Calculations on aqueous [Cd(H3SiO4)(OH)(H2O)4] (distorted octahedral, singlet, ligand bound by 1 O, protonated at O ×3; ligand, in any protonation state: silicate) with B3LYP-D4/C-PCM with no outer waters yield a highest harmonic wavenumber of 3830 cm-1. With RPBE//rev-vdW-DF2, we obtain for the dissociation of adsorbed H2 into 2 H adatoms on Rh(111) with NH preadsorbed at 7.9 nm⁻² (1.01 nm² cell) (remark: the layer rearranges into a higher form than its reference, and a lower one may exist; it binds differently on the clean surface) an energy of the transition state less that on the clean surface, both relative to the gas of 0.88 eV. With DD-r2SCAN, we obtain for Hg on Mg's site in MgO (Fm-3m) (net spin 1 μB at charge -1 and 0 μB at charge -2) (remark: such values missed their lab check) a vertical emission energy if radiative (electron capture at charge -1) of 0.35 eV, a vertical photoionization energy (electron release from charge -2) of 2.77 eV, a vertical emission energy if radiative (hole capture at charge -2) of 5.85 eV and a vertical photoionization energy (hole release from charge -1) of 8.27 eV. With BEEF-vdW + harmonic transition-state theory on rescaled rev-vdW-DF2 geometries and vibrations, we obtain for F diffusion into the Cu(111) surface (the most weakly bound atom of an adsorbed layer of 5.9 F atoms/nm² (3 per cell), with the others left on the surface, from its most stable site on the surface to that up to 2.15 Å deep) (remark: not checked against measurements; a lower route may have been missed; rough, as the saddle is mainly a motion of other atoms; the saddle leads to a state with another adatom moved) a log10 of the rate constant in s⁻¹ (200 °C) of -9.7, a log10 of the rate constant in s⁻¹ (300 °C) of -5.9 and a log10 of the rate constant in s⁻¹ (400 °C) of -3.2. With ωB97X-D3(BJ), we obtain for the transition state of the gas-phase abstraction Al(N(CH3)2)3 + NH2 → Al(CH3NCH2)(N(CH3)2)2 + NH3 (doublet path) a C-H distance (breaking bond) of 1.31 Å, a C-H Mayer bond order (breaking bond) of 0.60, a N-H distance (forming bond) of 1.46 Å and a N-H Mayer bond order (forming bond) of 0.30. Calculations on the reaction SiH2I2* → SiHI2* + H* on Si-terminated Mo5Si3(110) with harmonic transition-state theory on RPBE//rev-vdW-DF2 (remark: it probably has a faster way to split; further bonds break past the saddle) yield a log10 of the forward rate constant in s⁻¹ (200 °C) of 4.9, a log10 of the forward rate constant in s⁻¹ (300 °C) of 6.4, a log10 of the forward rate constant in s⁻¹ (400 °C) of 7.4, a log10 of the backward rate constant in s⁻¹ (300 °C, per site at unit coverages) of -1.0 and a log10 of the reaction probability per collision from the gas (300 °C) of -7.1. With LAK on r2SCAN+rVV10 geometries, we obtain for 2H-MoSe2 (P63/mmc) with Tc on 4.17% of the Mo sites (6.7×10²⁰ cm⁻³) (bulk layered crystal, periodic array of neutral dopants, at the undoped r2SCAN+rVV10 lattice, site symmetry mm2, no spin-orbit coupling) (remark: not checked against measurements; another form is close in energy, and other methods may prefer it) an energy of the conduction valley at 0.25 of the way from K to H relative to the band edge (undoped host) of 0.172 eV, a change on doping in the energy of the conduction valley at 0.25 of the way from K to H relative to the band edge of -0.002 eV, a depth of the valence valley at K below the valence band edge (undoped host) of 0.313 eV and a change on doping in the depth of the valence valley at K below the valence band edge of -0.006 eV. With r2SCAN+rVV10 with HSE06 band edges, we obtain for a vanadium-for-magnesium substitution in ordered Mg0.75Cd0.25Te (No. 215) (an ordered alloy, with the pure elements as reservoirs) (remark: not checked against measurements) a formation energy with Fermi level in mid gap of 1.93 eV and a most stable charge with Fermi level in mid gap of 0.00 e.